Within WC, HfZr4Hg (P4/mmm) is found to have an average DOS within approximately ±0.2 eV of the Fermi level of 1.071 states/eV per atom.

Within BEEF-vdW, Zr2Co2Sn (P4/mbm) (+3% uniaxial strain along [001], other dimensions held) is found to have an average DOS within approximately ±0.2 eV of the Fermi level of 0.959 states/eV per atom, an energy relative to the unstrained structure of 8.693 meV atom⁻¹ and a uniaxial tensile stress (negative in compression) of 5.194 GPa.

Within r²SCAN, Fe2Ni4SeS3 (Cm) is found to have an average DOS within approximately ±0.2 eV of the Fermi level of 0.542 states/eV per atom.

Pd3CuSr2P4 (P-4m2, no. 115) (+3% biaxial strain in the (001) plane, other dimensions held) was studied in r²SCAN (remark: doubtful), where its average DOS within approximately ±0.2 eV of the Fermi level equals 0.401 states/eV per atom and its energy relative to the unstrained structure equals 20.31 meV atom⁻¹.

Within r²SCAN+D3(BJ), titanium diselenide (TiSe2) (P63mc, no. 186) is found to have an average DOS within approximately ±0.2 eV of the Fermi level of 0.258 states/eV per atom.

Within r²SCAN, InAuAgBa2 (Imm2, no. 44) (+2.4% uniaxial strain along [010]) is found to have an average DOS within approximately ±0.2 eV of the Fermi level of 0.657 states/eV per atom, an energy relative to the unstrained structure of 1.818 meV atom⁻¹ and a uniaxial tensile stress (negative in compression) of 0.854 GPa.

Within r²SCAN, Pd2HfBaSb2 (P-3m1, no. 164) is found to have an average DOS within approximately ±0.2 eV of the Fermi level of 0.344 states/eV per atom.

Within GGA-PBEsol, In2AgAu2Pt (R3m, no. 160) (at 6 GPa) is found to have an average DOS within approximately ±0.2 eV of the Fermi level of 0.374 states/eV per atom.

Within GGA-PBEsol, Pt2Al3 (P-3m1) (+2% uniaxial strain along [11-20], other dimensions held) is found to have an average DOS within approximately ±0.2 eV of the Fermi level of 0.178 states/eV per atom, an energy relative to the unstrained structure of 4.607 meV atom⁻¹ and a uniaxial tensile stress (negative in compression) of 5.027 GPa.

Ti4Zr2GeAs2 (Amm2, no. 38) (+3% biaxial strain in the (001) plane) was studied in LAK, where its average DOS within approximately ±0.2 eV of the Fermi level equals 0.375 states/eV per atom.

Al4Cu2PtCo (P4mm, no. 99) was studied in MS0, where its average DOS within approximately ±0.2 eV of the Fermi level equals 0.267 states/eV per atom, its spin polarization around the Fermi energy equals -5.82 % and its largest on-site spin moment equals 0.927 μ_B.

Within r²SCAN, SnTa4C2Se (P-6m2, no. 187) is found to have an average DOS within approximately ±0.2 eV of the Fermi level of 0.364 states/eV per atom.

Within GGA-PBEsol, TiNi6Pb (P4/mmm) (on the lattice of TiNi6Ge) is found to have an average DOS within approximately ±0.2 eV of the Fermi level of 0.359 states/eV per atom, a modulus of rigidity (Hill average) of 118.2 GPa, an aggregate Young's modulus Y (VRH) of 312.5 GPa, a c11 of 405.2 GPa, a c12 of 240.0 GPa and a c13 of 239.2 GPa.

Within r²SCAN, Au5CaSi2 (Immm, no. 71) is found to have an average DOS within approximately ±0.2 eV of the Fermi level of 0.293 states/eV per atom.

Within GGA-PBEsol, HfTi3Si4 (Pmmm) is found to have an average DOS within approximately ±0.2 eV of the Fermi level of 0.563 states/eV per atom.

Within GGA-PBEsol, InHf2Te4 (P2/m, no. 10) is found to have an average DOS within approximately ±0.2 eV of the Fermi level of 0.417 states/eV per atom, a modulus of rigidity (Hill average) of 18.21 GPa, an aggregate Young's modulus Y (VRH) of 45.02 GPa, a Voigt-Reuss-Hill Poisson ratio ν_VRH of 0.236, an aggregate compressional wave velocity VP of 2.681 km s⁻¹ and a speed of sound (shear waves, polycrystal) of 1.575 km s⁻¹.

Within r²SCAN, In2AgMnTe4 (I-42m, no. 121) is found to have an average DOS within approximately ±0.2 eV of the Fermi level of 0.344 states/eV per atom, a spin polarization around the Fermi energy of -69.60 % and a largest on-site spin moment of 4.119 μ_B.

Ti4RuAu (P4/mmm) was studied in SCAN, where its average DOS within approximately ±0.2 eV of the Fermi level equals 0.614 states/eV per atom.

V3Rh2Pt (P4/mmm) was studied in r²SCAN, where its average DOS within approximately ±0.2 eV of the Fermi level equals 0.966 states/eV per atom, its modulus of rigidity (Hill average) equals 115.7 GPa, its aggregate Young's modulus Y (VRH) equals 301.6 GPa, its c11 equals 481.2 GPa, its c12 equals 113.9 GPa and its c13 equals 174.3 GPa.

AlCu3Pt4 (I4/mmm, no. 139) was studied in r²SCAN, where its average DOS within approximately ±0.2 eV of the Fermi level equals 0.375 states/eV per atom.

PtTiTe4 (P2/m, no. 10) (at 6 GPa) was studied in rev-vdW-DF2, where its average DOS within approximately ±0.2 eV of the Fermi level equals 0.640 states/eV per atom.

Within r²SCAN, Pb5Ba (P6/mmm, no. 191) (on the lattice of BaSn5) (remark: doubtful) is found to have an average DOS within approximately ±0.2 eV of the Fermi level of 0.416 states/eV per atom.

Within v2-sregTM, SnLa2O2 (I4/mmm, no. 139) is found to have an average DOS within approximately ±0.2 eV of the Fermi level of 0.367 states/eV per atom.

Rh3CoCa2 (R-3m, no. 166) was studied in GGA-PBEsol, where its average DOS within approximately ±0.2 eV of the Fermi level equals 1.063 states/eV per atom, its spin polarization around the Fermi energy equals -35.90 % and its largest on-site spin moment equals 1.335 μ_B.